DFT results

ZnSc₂Si₂ (P4/mbm, No. 127) / r2SCAN / magnetic moment: 0.0 μB per atom
KAgZnF6 (R-3m) / r2SCAN / magnetic moment: 0.0 μB per atom
Ni₂Y₂CaSi₄ (I4₁/amd, No. 141) / r2SCAN / magnetic moment: 0.0 μB per atom
KMn2P2 (I4/mmm) / r2SCAN / magnetic moment: 0.0 μB per atom
CaSbF7 (P42/m) / r2SCAN / magnetic moment: 0.0 μB per atom
ThI2F2 (I-42d) / r2SCAN+rVV10 / magnetic moment: 0.0 μB per atom
VZrCl₆ (P-31c, No. 163) / r2SCAN+U+rVV10 (remark: the magnetic order is undecided) / magnetic moment: 0.0 μB per atom
HfZrGe4 (Amm2) / r2SCAN / magnetic moment: 0.0 μB per atom
PtC₆Bi₂ (R-3m, No. 166) / r2SCAN+rVV10 / magnetic moment: 0.0 μB per atom
RhTi₆Sb (Pm-3, No. 200) / PBE / magnetic moment: 0.0 μB per atom
Mo₂Fe₂O₅F₃ (Amm2, No. 38) / r2SCAN+U / magnetic moment: 0.0 μB per atom
Mo₅LiAs₄ (I-4, No. 82) / r2SCAN / magnetic moment: 0.0 μB per atom